DFT results

formula	case	method	remark	result
amorphous HfO2 layer between (001)-oriented TaN electrodes with an additional 4.8 oxygen atoms per square nanometre	Ta atom (bonded to 6 N at 1.85 to 2.66 Å; bonded to the added N; 0.3 Å outside the electrode's outer plane) at N on O's site (2.1 Å into the amorphous HfO2 from the electrode's outer plane) in a stack	r2SCAN ΔSCF	atoms' shifts narrowly missed their lab check; one small model of the interface; the stack has a lower, rebuilt form; includes a wider rearrangement of the stack	Ta 4f BE shift vs. TaF5(g) (solid from E_F, gas from E_vac) -11.46 eV; Ta 4f XPS chemical shift from the mean line of the electrode interior in the defect-free stack 0.40 eV
amorphous Al2O3 between TaN(001) electrodes with 4.8 more O per nm²	Ta atom (bonded to 5 N at 2.22 to 2.28 Å; 1.8 Å from the defect's centre; 4.4 Å into the electrode from the electrode's outer plane) at an N vacancy (4.4 Å into the electrode from the electrode's outer plane) in a stack	PBEsol ΔSCF on r2SCAN geometries	atoms' shifts narrowly missed their lab check; one small model of the interface; the stack has a lower, rebuilt form	Ta 4f BE shift vs. TaF5(g) (solid from E_F, gas from E_vac) -11.67 eV; Ta 4f XPS chemical shift from the mean line of the electrode interior in the defect-free stack -0.38 eV; initial-state contribution to the Ta 4f core-level shift relative to the mean line position inside the electrode without the defect -0.42 eV; final-state shift ΔE_final(Ta 4f) from the defect-free electrode-interior average 0.04 eV